First-principles data

Na2SrSeS [P3m1], 3 + 3 superlattice by r2SCAN → mean electron mass 0.28 m_e
MgAl2Se2S2 [C2, No. 5], 1 + 1 superlattice by HSE06+BSE → refractive index at 589 nm with excitons 2.473
SrZnPF [P4/nmm, No. 129] by mBJ → median energy of the optical transitions 5.359 eV
Ca2In2S5, nanosheet, two layers, parallel, S over a deeper S by r2SCAN+D3(BJ) → binding energy of the two layers 0.264 J/m²
Na2TiAlTe4 [P-3m1, No. 164], 2 + 2 superlattice by PBEsol → energy of formation -0.70 eV/atom
Ag2Au [P-3m1, No. 164] by RPA@r2SCAN → energy of formation -0.02 eV/atom
AgIn3SbAsSe2 [Pmm2, No. 25], 3 + 3 superlattice by PET-OMAD-S (machine-learned potential) → volume 29.3 Å³/atom
LaPt4 [I4/mmm, No. 139] by HSE06 → density of states within about 0.4 eV of the Fermi level 0.805 states/eV per atom